{"compound": "hydroxylated monoclinic HfO₂(001) surface (7.6 bridging OH/nm²)", "system": "Hf atom (in C4H12HfN2; bonded to 2 N, and to 3 O of the surface) of the adsorbed product of the step O-H* + O-Hf(NMe2)3* → (O)2Hf(NMe2)2* + HNMe2 (earlier: Hf(NMe2)4 binds at O-H and loses NMe2 as HNMe2), areal coverage of 0.95 per square nanometer", "method": "HSE06 ΔSCF on r²SCAN+rVV10 geometries", "remark": "not checked against measurements; the product may have lower forms; less sure for a transition metal in a compound", "Hf 4f7/2 core-level binding energy shift relative to hafnium bonded to 4 nitrogen atoms in gas-phase tetrakis(dimethylamido)hafnium [eV]": 0.69}